{"formula": "otherwise H-covered 4H-SiC(000-1) with bilayer steps", "case": "reaction Cl* + H* → HCl(g) (recombinative desorption) at an atom of a step's edge and the lower terrace's nearest (Si-Cl and C-H), 2.62 nm² cell", "xc": "rev-vdW-DF2//r²SCAN+rVV10", "remark": "r2SCAN+rVV10 missed its lab check on barriers; the saddle may be that of another motion", "energy barrier [eV]": 4.03, "reverse activation energy from the adsorbed products [eV]": -0.03, "overall reaction barrier, maximum energy rise from any state to a subsequent state, including product desorption [eV]": 4.46}
{"formula": "isolated Cu adatom on Ta(110) with 25% Ga in the top layer", "xc": "r²SCAN+rVV10", "remark": "not checked against measurements; the added element's arrangement is assumed", "exchange diffusion barrier with a surface atom [eV]": 0.779}
{"formula": "gas-phase dissociation HfEtCl2 → HfEtCl + Cl", "xc": "r²SCAN-D4//ωB97X-D3(BJ)", "remark": "not checked against measurements; the spin-orbit correction may lower a closed shell slightly too much", "bond dissociation energy at 0 K [eV]": 5.44}
{"formula": "monoclinic hafnium oxide", "sg": "P2₁/c", "case": "vacancy-Si pair (V(O)–Si(Hf)), charge +1, spin 1/2, on the O site with 3 Hf at a mean 2.08 Å, about C1 symmetry, nucleus: O with 4 Hf at 2.16 to 2.29 Å, 5.89 Å from the atom with the most spin", "xc": "r²SCAN on HSE06 geometries", "remark": "this charge is never the stable one; in a test radical the isotropic part was over 25% off the all-electron value", "¹⁷O isotropic hyperfine coupling constant [MHz]": -20.7, "anisotropic part b of the ¹⁷O hyperfine interaction (A∥ = a_iso + 2b) [MHz]": -1.57}
{"formula": "2H-WSe2", "sg": "P63/mmc", "case": "Ti on W's site, 2H polytype, at the measured lattice, charge 0, atom: W with 6 Se at 2.51 to 2.53 Å, 3.3 Å from the defect", "xc": "PBEsol ΔSCF on r²SCAN geometries", "remark": "such values missed their lab check, which had only other elements; the ground state's spin is unsure", "binding-energy shift of the W 4f photoemission peak from its position in the defect-free material [eV]": -0.25}
{"formula": "gas-phase dissociative electron attachment e⁻ + Fe(CO)4(CNMe) → Fe(CO)3(CNMe)⁻ + CO", "case": "CNMe: methyl isocyanide", "xc": "B2GP-PLYP-D3(BJ)//ωB97X-D3(BJ)", "remark": "not checked against measurements; the double hybrid and the other functionals disagree; spin-contaminated", "Eth (thermochemical, 0 K) [eV]": 2.19}
{"formula": "polar orthorhombic HfO₂ (space group 29) with cation-site Sr at 3.12% and compensating O vacancies on 1.56% of the O sublattice", "case": "(111) film at +3% biaxial strain, one quasi-random Hf31SrO63 cell, uniform polarization reversal with the polar and spacer layers swapping roles", "xc": "r²SCAN+rVV10", "remark": "not checked against measurements", "ferroelectric switching energy barrier [meV per formula unit]": 49.4, "energy of the switched state relative to the initial state, with the dopant sites unchanged [meV per formula unit]": 8.0, "Psp (half the switching charge along c) [μC/cm2]": 41.2, "out-of-plane Ps [μC/cm2]": 23.2}
{"formula": "amorphous HfO2 between W(110) electrodes", "case": "O atom (bonded to 2 Hf at 2.15 to 2.26 Å and 3 W at 2.20 to 2.58 Å; 1.6 Å into the amorphous HfO2 from the electrode's outer plane) in a stack", "xc": "PBEsol ΔSCF on r²SCAN geometries", "remark": "atoms' shifts narrowly missed their lab check; one small model of the interface; the stack has a lower, rebuilt form; the oxide's binding energies are probably too high", "BE(O 1s) from the Fermi level after calibration against a single measured line [eV]": 531.49}
{"formula": "Sb-substituted wurtzite AlN (4.17% cation-site substitution)", "case": "stress-free, one quasi-random Al46Sb2N48 cell, single domain", "xc": "LDA", "remark": "not checked against measurements", "e33 [C/m²]": 1.20, "e31 [C/m²]": -0.52, "e15 [C/m²]": -0.23, "piezoelectric modulus e31,f of a laterally clamped film [C/m²]": -0.89}
{"formula": "shorted metal-ferroelectric-metal structure of Pca2_1 Hf₀.₅Zr₀.₅O₂(001) with Mo(110) as top and bottom electrodes", "case": "8 cation planes thick, ordered alloy, bcc Mo strained to fit the film, abrupt single-domain model, polarization counted from cubic fluorite, with 1/2 F added for each outermost cation at its top interface, polarized toward the top interface", "xc": "r²SCAN+rVV10", "remark": "not checked against measurements", "P⊥ (E = 0, mid-film structure, vs. cubic fluorite) [μC/cm2]": 56.8, "D-field in the middle of the film [μC/cm2]": 57.0, "relative change in out-of-plane lattice spacing from bulk to film center at the same in-plane lattice [%]": -0.1, "average out-of-plane polar cation–anion displacement in the bulk [Å]": 0.29}
{"formula": "Y-substituted wurtzite AlN (25% cation-site substitution)", "case": "stress-free, one quasi-random Al36Y12N48 cell, uniform polarization reversal through the layered hexagonal structure", "xc": "r²SCAN+rVV10", "Psp (half the switching charge along c) [μC/cm2]": 112.2, "average displacement of the anions with respect to the cations [Å]": 1.120, "average dynamical charge per anion along the switching path [e]": -2.99}
{"formula": "amorphous SiO₂ surface with an OH density of 4.1 nm⁻²", "case": "dicarbonyl(cyclopentadienyl)(ethyl)ruthenium adsorbed on a full inhibitor layer of (dimethylamino)trimethylsilane (bound by SiMe3(NMe2) + H* → SiC3H9* + C2H7N; 2.8 per nm²), 1.45 nm² cell", "xc": "r²SCAN+rVV10", "remark": "not checked against measurements; one patch of a glass that a learned potential made; the slab has a lower form", "molecular adsorption energy (negative if bound) [eV]": -0.60}
{"formula": "surface reaction CHCHCHCCH_ads → CHCHCH_ads + CHC_ads at the Hf/N-terminated (100) surface of HfN", "xc": "harmonic transition-state theory on optB88-vdW//rev-vdW-DF2", "remark": "the same calculation in rev-vdW-DF2 missed its lab check on barriers; the program warned about an electronic state", "200 °C forward rate constant, log10(k/s⁻¹)": 4.2, "300 °C forward rate constant, log10(k/s⁻¹)": 5.6, "400 °C forward rate constant, log10(k/s⁻¹)": 6.6, "base-10 logarithm of the per-site reverse rate constant in s⁻¹ at 300 °C and unit coverages": 8.4}
{"formula": "molybdenum", "sg": "Im-3m", "case": "kink in the [1-11]-directed step bounding the (110) terrace, unreconstructed, from the vicinal (13 11 -4) surface with kinks 9.0 Å apart and terraces 9.2 Å wide, for the Mo atom with 7 neighbours within 3.25 Å", "xc": "PBEsol", "z − z_bulk (z along the outward normal of the vicinal surface) [Å]": -0.24, "mean bond-length relaxation (d − d_bulk)/d_bulk [%]": -4.5, "centre of the occupied d band (εd − EF) [eV]": -2.11}
{"formula": "gaseous NbCl2⁺", "case": "triplet, cation of: niobium dichloride", "xc": "ωB97M-V//ωB97X-D3(BJ)", "remark": "the singlet is spin-contaminated, so the true gap is probably about twice this", "ΔE(triplet → singlet) excluding zero-point energy [eV]": 0.34}
{"formula": "a free-standing (100) film of 6 cation layers cut from monoclinic (P21/c) ZrO2", "case": "with 4 H2O taken up on each face per 28 Å² cell", "xc": "r²SCAN+rVV10", "remark": "not checked against measurements; some molecules are loosely bound and turn easily; sensitive to the arrangement of H", "mean Bader charge of H2O bound to no cations (at the face with the lower vacuum level) [e]": 0.00}
{"formula": "Mg/Ti co-substituted wurtzite AlN with cation-site fractions of 8.33% Mg and 8.33% Ti", "case": "stress-free, one quasi-random Al40Mg4Ti4N48 cell, uniform polarization reversal through the layered hexagonal structure", "xc": "HSE06 on r²SCAN+rVV10 geometries", "computed energy gap (at the transition state) [eV]": 2.48}
{"formula": "the gas-phase reaction [ZnH(NH2)]2 → 2 ZnH(NH2)", "xc": "a collision-limit estimate on CCSD(T)//PBE0-D3(BJ)", "remark": "not checked against measurements", "log10 of an upper bound on the high-pressure rate constant in s⁻¹ at 200 °C": 2.3, "log10 of an upper bound on the high-pressure rate constant in s⁻¹ at 300 °C": 5.1, "log10 of an upper bound on the high-pressure rate constant in s⁻¹ at 400 °C": 7.0}
{"formula": "gaseous SnMeCl3", "case": "name: trichloro(methyl)tin", "xc": "ωB97M-V//ωB97X-D3(BJ)", "Cl 3p contribution to the orbital occupied by the extra electron at the optimized anion geometry [%]": 40, "Sn 5s contribution to the orbital occupied by the extra electron at the optimized anion geometry [%]": 31, "Sn 5p contribution to the orbital occupied by the extra electron at the optimized anion geometry [%]": 20, "RMS radius of the excess-electron orbital in the relaxed anion [Å]": 2.3}
{"formula": "gas-phase dissociative ionization e⁻ + (SiMeCl2)2 → CH3SiClSiCl2CH3⁺ (rearranged) + Cl + 2 e⁻", "case": "parent molecule: 1,1,2,2-tetrachloro-1,2-dimethyldisilane", "xc": "r²SCAN-D4//ωB97X-D3(BJ)", "remark": "not checked against measurements", "Eth (thermochemical, 0 K) [eV]": 11.45}
{"formula": "tantalum disilicide", "sg": "P6₂22", "case": "freestanding [2-1-10]-oriented nanowire, 0.48 nm in diameter,, 6 atoms per repeat, as Ta2Si4, 300 K, current along the wire", "xc": "r²SCAN", "remark": "not checked against measurements; partly reconstructed from the ideal cut", "ballistic conductance at E − EF = -0.2 eV [G₀]": 0.993, "ballistic conductance at E − EF = -0.1 eV [G₀]": 0.797, "ballistic conductance at E − EF = +0.1 eV [G₀]": 0.836, "ballistic conductance at E − EF = +0.2 eV [G₀]": 3.49}
{"formula": "Bi/1H-WSe₂ free-standing monolayer with one Se2 double vacancy, both Se atoms of a column removed (one Bi atom)", "xc": "rev-vdW-DF2 on r²SCAN+rVV10 geometries", "remark": "not checked against measurements", "through-sheet diffusion barrier from where the atom lands [eV]": 3.05}
{"formula": "dissociative electron attachment to gas-phase GeH(OH)₂ yielding H⁻ and Ge(OH)₂", "xc": "B2GP-PLYP-D3(BJ)//ωB97X-D3(BJ)", "remark": "not checked against measurements", "Eth (thermochemical, 0 K) [eV]": 0.51}
{"formula": "Al* + TiI₄* → AlI* + TiI₃* on Al-terminated Al₃Ti(110)", "xc": "rev-vdW-DF2", "Ti-I bond length in the transition state (breaking bond) [Å]": 4.49, "I-Al bond length in the transition state (forming bond) [Å]": 3.20, "magnitude of the imaginary frequency at the transition state in the rigid-slab approximation [cm⁻¹]": 34, "net Bader charge of the adsorbate at the transition state [e]": -1.24, "ZPVE correction to the forward barrier height [eV]": -0.01}
{"formula": "zinc telluride", "sg": "F-43m", "case": "ISF lying in the (111) plane, with 2×10²⁰ free electrons per cm³", "xc": "r²SCAN", "remark": "not checked against measurements", "fault energy per unit area [mJ/m²]": 23.0}
{"formula": "amorphous In-Ga-Zn-O (In:Ga:Zn = 5:1:3)", "case": "O atom (bonded to 2 In and 1 Ga; 3.45 Å from the defect) at interstitial H (charge +1; as a hydroxyl; nearest metals Zn at 2.4 Å, In at 2.5 Å, In at 2.8 Å, In at 3.0 Å and In at 3.1 Å)", "xc": "HSE06 on r²SCAN geometries", "remark": "such values missed their lab check; a learned potential made the glass", "¹⁷O quadrupolar coupling constant C_Q [MHz]": 6.00}
{"formula": "the gas-phase dissociative ionization e⁻ + NMe2Pr → (CH3)2NCH2CH2 + CH3⁺ + 2 e⁻", "case": "parent molecule: N,N-dimethylpropylamine", "xc": "CCSD(T)//ωB97X-D3(BJ)", "Eth (thermochemical, 0 K) [eV]": 13.57}
{"formula": "rutile TiO2", "sg": "P42/mnm", "case": "Ta on Ti's site", "xc": "DD-RSH-CAM", "d_min(Ta–O), q = +1 [Å]": 1.96, "Ta off-site displacement, q = +1 [Å]": 0.00, "d_min(Ta–O), q = 0 [Å]": 1.95, "Ta off-site displacement, q = 0 [Å]": 0.02}
{"formula": "homogeneous gas reaction in which Rh(CH₂CHCH₂)(CO) oxidatively adds NH₃ to afford RhH(CH₂CHCH₂)(NH₂)(CO)", "xc": "transition-state theory with Eckart tunneling on PW6B95-D3(BJ)//ωB97X-D3(BJ)", "remark": "the same calculation in ωB97M-V missed its lab check on rates; may be far slower at low pressure; the pair may be trapped as a complex", "log10 of the high-pressure-limit rate constant (cm³ molecule⁻¹ s⁻¹) at 100 °C": -19.5, "log10 of the high-pressure-limit rate constant (cm³ molecule⁻¹ s⁻¹) at 200 °C": -18.3, "log10 of the high-pressure-limit rate constant (cm³ molecule⁻¹ s⁻¹) at 300 °C": -17.5, "log10 of the high-pressure-limit rate constant (cm³ molecule⁻¹ s⁻¹) at 400 °C": -16.9}
{"formula": "gaseous ZrClBr", "case": "name: bromochlorozirconium", "xc": "B2GP-PLYP-D3(BJ)//ωB97X-D3(BJ)", "remark": "not checked against measurements", "ionization energy (adiabatic) [eV]": 7.17, "VEA [eV]": 1.36}
{"formula": "Nb₃Al₂N", "sg": "P4₁32", "case": "r2SCAN structure", "xc": "HSE06 + Boltzmann transport with a constant mean free path", "remark": "the same calculation in r2SCAN missed its lab check", "ordinary low-field Hall coefficient RH at 295 K (negative for electrons) [×10⁻¹⁰ m³/C]": 16.1}
{"formula": "an intermediate of the gas-phase oxidative addition RhCl(CO) + SiH2Cl2 → RhH(SiHCl2)Cl(CO)", "case": "triplet, with both the old and the new bonds", "xc": "ωB97X-D3(BJ)", "r(Si–H) of the scissile bond [Å]": 1.55, "Mayer bond order of the Si–H bond broken in the reaction": 0.70, "distance between the Rh and Si atoms that become bonded in the reaction [Å]": 2.55, "Mayer bond order (MBO) of the Rh–Si bond created during the reaction": 0.36, "distance between the Rh and H atoms that become bonded in the reaction [Å]": 1.84, "Mayer bond order (MBO) of the Rh–H bond created during the reaction": 0.28}